crystal & space group & method & remark & formation energy [eV/atom] & expt. \\
\hline
Bi1 Ge1 S4 Sb1 & #160 & r2SCAN+rVV10 & doubtful: it includes the strain energy of another functional's geometry & -0.34 & - \\
Co1 Ni1 Pt1 & #156 & DFT (r2SCAN) & doubtful: it includes the strain energy of another functional's geometry & -0.01 & - \\
H4 Zr1 & #63 & DFT (r2SCAN) & doubtful: it includes the strain energy of another functional's geometry & -0.22 & - \\
Li3Gd2Os & P63/mmc & PBE+U & - & 0.04 & - \\
As1 B1 In1 N1 & #156 & DFT-LDA & - & 0.29 & - \\
O1 Pt1 Te1 & #156 & rev-vdW-DF2 & - & -0.34 & - \\
Hf1 O6 Pb2 Zr1 & #160 & DFT (r2SCAN) & doubtful: it includes the strain energy of another functional's geometry & -2.81 & - \\
Si4 Ti1 V1 & #38 & DFT (PBEsol) & - & -0.52 & - \\
O3 Pb1 Ti1 & #155 & MACE-MPA-0 (machine-learned potential) & - & -2.30 & O3 Pb1 Ti1 (P4mm): formation enthalpy = -1195 kJ/mol (298 K) \\
O5 Ta2 & #25 & DFT (r2SCAN) & - & -3.07 & O5 Ta2 (phase not stated): formation enthalpy = -489 kcal/mol (298 K) \\
Zr3WN4 & P-6m2 & DFT (PBE) & - & -1.24 & - \\
Cd4SeTe3 & Pm & DFT (PBEsol) & - & -0.42 & - \\
Ge1 Ir1 Pd1 & #129 & WC & - & -0.25 & - \\
Mn3 Na2 O8 W1 & #15 & PBE+U & - & -2.09 & - \\
Pt2 Si1 & #225 & DFT (PBE) & - & -0.70 & Pt2 Si1 (I4/mmm): formation enthalpy = -213 kJ/mol (298 K) \\
Au3 Pt1 Th2 & #187 & MACE-MPA-0 (machine-learned potential) & - & -0.79 & - \\